Computed values

In the lab, ZnSe (F-43m) shows a density of 5.266 g/cm³ and a = 5.668 Å (cubic, 300 K). With PBEsol, we obtain for zinc-blende ZnSe in #216 a mass density of 5.371 g/cc, a ⟨d_NN⟩ of 2.438 angstrom, an a-axis length of 5.631 angstrom and a mean distance between the selenium site and the 4 closest atoms of 2.438 angstrom.